formula	symmetry	case	method	remark	result
CdAlSbS	R3m	Al-on-Cd antisite defect	r2SCAN+rVV10 with HSE06 band edges	-	E(+/0) - E_VBM 1.02 eV; E_CBM - E(+/0) 0.02 eV
CaAl2Si2-type BaMg2As2	P-3m1	interstitial Ba	r2SCAN+rVV10 with HSE06 band edges	further charges may be stable	E(2+/+) - E_VBM 1.57 eV; E_CBM - E(2+/+) 0.10 eV; E(+/0) - E_VBM 1.64 eV; E_CBM - E(+/0) 0.03 eV
Ba2BiInSe5	Cmc21	La atom occupying a Ba lattice site, site 4a at 0 0.11 0	HSE06	-	E(+/0) - E_VBM 1.78 eV; E_CBM - E(+/0) 0.00 eV
Ba3In2P4	C2/c	P-on-In antisite defect	HSE06	-	E(2+/0) - E_VBM 0.61 eV; E_CBM - E(2+/0) 1.21 eV; E(0/2−) - E_VBM 1.44 eV; E_CBM - E(0/2−) 0.38 eV
orthorhombic Sc2W3O12	-	interstitial O	r2SCAN with HSE06 band edges	further charges may be stable	E(+/0) - E_VBM 0.99 eV; E_CBM - E(+/0) 4.76 eV; E(0/2−) - E_VBM 3.08 eV; E_CBM - E(0/2−) 2.67 eV
InSiP3	Pnma	C on P's site, site 4c at 0.13 0.25 0.1	r2SCAN with HSE06 band edges	-	E(0/−) - E_VBM 0.02 eV; E_CBM - E(0/−) 0.49 eV
α-quartz SiO2	P3221	Na-C pair (Na(i)–C(Si))	HSE06	the host may rearrange around C_Si–Na_i(-1); C_Si–Na_i can rearrange into a lower defect	E(0/−) - E_VBM 6.10 eV; E_CBM - E(0/−) 1.68 eV
2H-AgAlO2	-	vacant O site	DD-RSH-CAM	further charges may be stable	E(2+/+) - E_VBM 1.63 eV; E_CBM - E(2+/+) 1.90 eV; E(+/0) - E_VBM 2.25 eV; E_CBM - E(+/0) 1.28 eV
alpha-Al2O3	R-3c	C-C pair (C(O)–C(Al))	PBE0	the host may rearrange around C_Al–C_O(+4); a level of C_Al–C_O may be missing	E(4+/3+) - E_VBM 1.85 eV
cubic Y2O3	-	O-Ge pair (O(i)–Ge(Y))	PBE0	the host may rearrange around Ge_Y–O_i(+3)	E(3+/2+) - E_VBM 1.02 eV
SrCu2O4	I41/a	vacant Cu site	HSE06	-	E(2+/+) - E_VBM 0.36 eV; E_CBM - E(2+/+) 1.96 eV; E(+/−) - E_VBM 2.11 eV; E_CBM - E(+/−) 0.21 eV
Cu3In2GaSe6	C2	Mg atom occupying a Cu lattice site, site 2b at 0 0.25 0.5	HSE06	-	E(+/0) - E_VBM 0.95 eV; E_CBM - E(+/0) 0.00 eV
Ga2GeSe	I-42d	N atom occupying a Ge lattice site	HSE06	further charges may be stable	E(+/−) - E_VBM 1.10 eV; E_CBM - E(+/−) 0.10 eV
Li3AlN2	Ia-3	Mg atom occupying an Al lattice site	r2SCAN with HSE06 band edges	further charges may be stable	E(0/−) - E_VBM 0.97 eV; E_CBM - E(0/−) 3.18 eV
B-Ta2O5	C2/c	interstitial Na	r2SCAN with HSE06 band edges	further charges may be stable	E(+/0) - E_VBM 4.48 eV; E_CBM - E(+/0) 0.21 eV
In2TeO6	P321	Te vacancy, site 1a at 0 0 0	HSE06	-	E(+/0) - E_VBM 1.96 eV; E_CBM - E(+/0) 1.12 eV; E(0/2−) - E_VBM 2.92 eV; E_CBM - E(0/2−) 0.16 eV